First-principles data

According to HSE06, Sr<sub>2</sub>Sn<sub>2</sub>AsP (Pm) (remark: doubtful) has an alloy formation enthalpy from the Cmcm parent compounds SrSnAs and SrSnP of 12.06 meV atom⁻¹.